Computed values

According to HSE06, the H interstitial complexed with an Y-on-Hf substitution in baddeleyite-type hafnium oxide (most favourable atomic arrangement for each defect charge) (remark: the supercell may bias an open shell's anisotropy; not checked against measurements) has a thermodynamic transition level ε(+1/0) relative to the valence band maximum at a hydrostatic volumetric strain of -1.5% of 0.296 eV, a thermodynamic transition level ε(+1/0) relative to the valence band maximum at a hydrostatic volumetric strain of +1.5% of 0.305 eV, a defect level E(+1/0) − Ev, (001) biaxial strain of -2% of 0.316 eV, a defect level E(+1/0) − Ev, (001) biaxial strain of +2% of 0.326 eV, a (+1/0) charge transition level above the VBM at -1% strain under uniaxial stress along [100] of 0.303 eV and a (+1/0) charge transition level above the VBM at +1% strain under uniaxial stress along [100] of 0.281 eV.
According to HSE06, the F interstitial complexed with a S-on-O substitution in alpha-quartz silica (P3_221, no. 154) (most favourable atomic arrangement for each defect charge) (remark: the supercell may bias an open shell's anisotropy; not checked against measurements) has a thermodynamic transition level ε(0/-1) relative to the valence band maximum at a hydrostatic volumetric strain of -1.5% of 3.706 eV, a thermodynamic transition level ε(0/-1) relative to the valence band maximum at a hydrostatic volumetric strain of +1.5% of 3.692 eV, a defect level E(0/-1) − Ev, (001) biaxial strain of -2% of 3.678 eV, an ε(0/-1) − E_VBM for the lowest-energy orientation under [100] uniaxial stress at -1% strain of 3.703 eV and an ε(0/-1) − E_VBM for the lowest-energy orientation under [100] uniaxial stress at +1% strain of 3.685 eV.